First-principles data

At the r²SCAN+rVV10 level, SeTe₃ (P3₁21, no. 152) shows an E_f of 0.01 eV atom⁻¹. According to r²SCAN+rVV10, BeCdTe₄Zn₂ (P4̄m2, no. 115) has an E_f of -0.48 eV atom⁻¹. According to r²SCAN+rVV10, Ge₄NdO₁₂Sr₃ (P4/mmm, no. 123) has an E_f of -2.55 eV atom⁻¹. According to r2SCAN meta-GGA, MgO₁₅V₆ (Cm, no. 8) has an E_f of -2.56 eV atom⁻¹. At the HSE06 hybrid DFT level, As₂Pt₂Sr (Pbcn, no. 60) shows an E_f of -0.91 eV atom⁻¹. According to r²SCAN+U, Ni₂O₃ (C2/m, no. 12) has an E_f of -0.89 eV atom⁻¹. In experiments on Ni2O3 (phase not stated), the formation enthalpy is -490 kJ/mol, or -1.02 eV/atom (298 K). According to r2SCAN meta-GGA, AlMoO₄ (C2/m, no. 12) has an E_f of -2.61 eV atom⁻¹. At the r²SCAN+rVV10 level, NaO₆SbTe (P321, no. 150) shows an E_f of -1.49 eV atom⁻¹. According to r2SCAN meta-GGA, Co₁₂CuMnSn₇Zr₇ (F4̄3m, no. 216) has an E_f of -0.31 eV atom⁻¹. At the HSE06 hybrid DFT level, InMoNbTe₄ (Pbcm, no. 57) shows an E_f of -0.39 eV atom⁻¹. According to r2SCAN meta-GGA, Ga₄Mg₂Sn (I4/mmm, no. 139) has an E_f of -0.10 eV atom⁻¹. At the DFT-LDA level, CdO₂ (Pnnm, no. 58) shows an E_f of -0.76 eV atom⁻¹. According to r²SCAN+U, Cu2Ta3NbO11 (Cc) has an E_f of -2.66 eV atom⁻¹. According to r2SCAN meta-GGA, Ca₂O₁₂Rb₃VW₂ (C2/c, no. 15) has an E_f of -2.65 eV atom⁻¹. According to r2SCAN meta-GGA, AlBe₄Pt (P6̄m2, no. 187) has an E_f of -0.36 eV atom⁻¹. At the r2SCAN meta-GGA level, LiSbO3 (R-3) shows an E_f of -1.82 eV atom⁻¹.